TiN(111) with NH adsorbed at 100% of the lattice positions that the next N atoms would occupy, Ti atom (in C6H18N3Ti; bonded to 3 N, and to 3 N of the surface) of the adsorbed product of the step N-Ti(NEtMe)3* + NH3 → N-Ti(NH2)(NEtMe)2* + HNEtMe (earlier: Ti(NEtMe)4 binds at N-H and loses NEtMe as HNEtMe), adsorbed at an areal density of 1.08/nm² / RPBE ΔSCF on r2SCAN+rVV10 geometries (remark: its lab check passed, but had no case like this; an idealized termination; the product may have lower forms; less sure for a transition metal in a compound) / binding energy offset of the titanium 2p3/2 photoemission peak from the substrate's own peak: 0.91 eV